Computed values

According to OFR2, Re substituting for W in W (Im-3m) (1 in 32) has a density of states within about 0.4 eV of the Fermi level of 0.549 states/eV per atom.
According to SOGGA, a neutral missing rhodium atom (v_Rh) in RhSi₂ (Cmce) (48-atom cell) has a density of states within about 0.4 eV of the Fermi level of 0.325 states/eV per atom.
According to PBEsol, a neutral missing scandium atom (v_Sc) (site 1 of 2) in Sc₃FeC₃ (Cmcm) (28-atom cell) has a density of states within about 0.4 eV of the Fermi level of 0.562 states/eV per atom.
According to r²SCAN+rVV10, Ti₅Co (P6₃/mmc) has a density of states within about 0.4 eV of the Fermi level of 1.129 states/eV per atom.
At the r²SCAN+SOC level, Si6GeSn5 (Cm) shows a density of states within about 0.4 eV of the Fermi level of 0.092 states/eV per atom.
According to PBEsol, I substituting for S in BaCu3S3 (R-3) (1 in 12) (remark: doubtful: the average over energy may be far from the value at the Fermi level itself, and can even change the other way) has a density of states within about 0.4 eV of the Fermi level of 0.511 states/eV per atom.
According to optB88-vdW, aluminum substituting for tin (Al_Sn) (4-fold site) in stannous sulfide (SnS) (Amm2) (16.7% Al) (remark: doubtful: the cells may differ in a second way, such as a distortion that only some of them made, so their differences needn't come from the stated change) has a density of states within about 0.4 eV of the Fermi level of 0.212 states/eV per atom.
According to r2SCAN, a neutral missing copper atom (v_Cu) in Ra₂CuPoO₆ (Fm-3m) (40-atom cell) has a density of states within about 0.4 eV of the Fermi level of 0.424 states/eV per atom.